HSE06 hybrid DFT run on wurtzite AlN [P63mc], Ca on Al's site next to Ca on Al's site, charge 0, spin 1, about C1 symmetry, nucleus: N with 3 Al at 1.90 to 1.95 Å and 1 Ca at 2.19 Å, 3.4 Å from the atom with the most spin finished: principal ¹⁴N hyperfine value (smallest in size) = -5.58 MHz, principal ¹⁴N hyperfine value (middle in size) = -5.71 MHz, principal ¹⁴N hyperfine value (largest in size) = 47.5 MHz, core-polarization part of the isotropic ¹⁴N hyperfine coupling = -17.6 MHz